DFT results

## MoIr6Rh (P-6m2), neutral Ir vacancy (site 1 of 2), 24-atom cell, from the pure elements
r²SCAN results
defect formation energy: 1.63 eV

## Ca2MgCoS4 (Pmm2)
r²SCAN results
net moment: 0.29 μB/atom

## Cu3Al4 (R-3m)
LDA results
density of states within about 0.2 eV of the Fermi level: 0.329 states/eV per atom

## Cs2GeI4 (I4/mmm), (100) surface, 5.8 Å film
LDA results
electron affinity: 3.28 eV

## monoclinic Mg2AgInS4 (Cm), neutral S-site vacancy (next to 1 Ag, 2 In and 1 Mg), relative to the pure elements, supercell of 32 atoms
PBEsol results
defect formation energy: 2.44 eV

## Hf2MoO6 (C2/m)
vdW-DF-C09 results
calculated band gap: 0.00 eV

## MgMnVP2O8F2 (P-1), neutral O vacancy (site 3 of 4), 30-atom cell
PBEsol results
net spin moment of the cell: 12 μB
largest spin moment on one atom: 3.870 μB

## La2NiPtSn (Pm)
r²SCAN results
density of states within about 0.4 eV of the Fermi level: 0.671 states/eV per atom
energy of mixing from La2Ni2Sn and La2Pt2Sn in the Cmmm structure: -20.11 meV/atom

## Nb4W3Mo4, (110)-oriented slab, ~9 Å thick, indexed on the ordered crystal's axes
PBEsol results
work function: 4.32 eV

## cubic TiNbWAl (F-43m), neutral antisite W on the Ti sublattice, 32 atoms per supercell
TPSS results
density of states within about 0.4 eV of the Fermi level: 0.794 states/eV per atom

## hexagonal LaAuSi (P-6m2), La-site Y, on 1 of 8 sublattice sites
PBEsol results
density of states within about 0.4 eV of the Fermi level: 0.675 states/eV per atom

## beta-gallium(II) sulfide (P6_3/mmc), S-site Si, on 1 of 16 sublattice sites
TM results
remark: doubtful: it includes the strain energy of another functional's geometry
substitution energy: 3.65 eV

## monoclinic SnGeSeS (Pc)
rev-vdW-DF2 results
energy of formation: -0.42 eV/atom

## alpha-gallium oxide (R-3c), O-site H, on 1 of 24 sublattice sites
r²SCAN+rVV10 results
calculated widest gap near the Fermi level: 3.805 eV
calculated gap between filled and empty levels: 0.000 eV
measured: undoped Ga2O3 (α, corundum, R-3c): band gap = 5.1 eV

## Sc2IrCo (Fm-3m), (110) surface, 6.7 Å film
BEEF-vdW results
remark: doubtful
work function: 4.20 eV

## orthorhombic lanthanum cobaltite (LaCoO3) (Pnma), (100)-oriented surface, film thickness 8.0 Å
MACE-MPA-0 (machine-learned potential) results
surface energy: 0.82 J/m2

## trigonal ZrSnPt2S8 (P-3m1)
N12-SX results
calculated widest gap near the Fermi level: 1.357 eV
calculated gap between filled and empty levels: 1.357 eV

## orthorhombic LaInPo2 (Amm2), In-site Pb, on 1 of 6 sublattice sites
r²SCAN results
lattice constant a: 4.807 Å
lattice constant b: 4.552 Å
lattice constant c: 12.43 Å
mean distance from the doped site to its 7 nearest neighbours: 3.327 Å
change in volume per atom: 0.623 %

## trigonal Cd2ZnSeTe2 (P3m1), Se-site Br (next to 3 Cd and 1 Zn), on 1 of 6 sublattice sites
r²SCAN results
lattice constant a: 4.460 Å
lattice constant c: 21.82 Å
mean distance from the doped site to its 4 nearest neighbours: 2.882 Å
change in volume per atom: 1.597 %

## Sr2FeAlO6 (P4/mmm), neutral O vacancy (next to 1 Al and 1 Fe), 40-atom cell
HISS results
largest spin moment on one atom: 3.361 μB

## spinel magnesium orthosilicate
HSE06 results
calculated widest gap near the Fermi level: 6.988 eV
calculated gap between filled and empty levels: 6.988 eV
measured: Mg2SiO4 (forsterite, Pnma): band gap = 8.4 eV (single crystal)

## monoclinic Al4GaP2As3 (Cm)
mBEEF results
remark: doubtful: it includes the strain energy of another functional's geometry
energy of mixing from Al5P2As3 and Ga5P2As3 in the Imm2 structure: 0.253 meV/atom

## trigonal Zr2TiS6 (P-3m1), neutral Zr-site vacancy, 36 atoms per supercell
B3PW91 results
calculated widest gap near the Fermi level: 0.379 eV
calculated gap between filled and empty levels: 0.000 eV

## monoclinic Nb2RuTe4 (C2/m), (110)-oriented surface, film thickness 3.5 Å
PBEsol results
work function: 4.66 eV

## Y2RuCo (Fm-3m), (110) surface, 9.4 Å film
HSE12s results
density of states within about 0.2 eV of the Fermi level: 0.577 states/eV per atom
spin polarisation near the Fermi level: -18.35 %
largest spin moment on one atom: 1.926 μB

## orthorhombic MgHg4SeTe4 (Imm2), (010)-oriented surface, film thickness 6.8 Å
LDA results
electron affinity: 4.32 eV

## hexagonal LaNi2Al3 (P6/mmm)
HSE06 results
density of states within about 0.4 eV of the Fermi level: 0.486 states/eV per atom

## chalcopyrite CuBSe2, Cu-site Te, on 1 of 10 sublattice sites
PBEsol results
net spin moment of the cell: 1 μB
largest spin moment on one atom: 0.259 μB

## tetragonal V2Ru3 (I4/mmm), vanadium-site Ti, on 1 of 10 sublattice sites
PET-OMat-S (machine-learned potential) results
substitution energy: -0.68 eV

## tetragonal Ag2ZnSiTe4 (I-4), Si-site Bi, on 1 of 5 sublattice sites
r²SCAN results
lattice constant a: 6.355 Å
lattice constant c: 12.12 Å
mean distance from the doped site to its 4 nearest neighbours: 2.950 Å
change in volume per atom: 2.392 %

## B2 ruthenium aluminide, Al-site Pd, on 1 of 16 sublattice sites
AM05 results
density of states within about 0.4 eV of the Fermi level: 0.809 states/eV per atom

## HfSe2 (R-3m), sheet, 1 layer
SCAN+rVV10 results
electron affinity: 4.95 eV